According to LDA, half-Heusler HfPtGe (F-43m, no. 216) has an elastic modulus C44 of 86.24 GPa, a polycrystalline Poisson's ratio ν (Hill average) of 0.327, a polycrystalline longitudinal sound velocity of 4.463 km s⁻¹, a polycrystalline transverse sound velocity of 2.262 km s⁻¹ and an elastic Debye temperature θD of 285.2 K. At the SevenNet-0 (machine-learned potential) level, LaZnAs (P3m1, no. 156) shows an elastic modulus C44 of 20.35 GPa, a polycrystalline Poisson's ratio ν (Hill average) of 0.403, a polycrystalline longitudinal sound velocity of 3.493 km s⁻¹, a polycrystalline transverse sound velocity of 1.410 km s⁻¹ and an elastic Debye temperature θD of 167.7 K.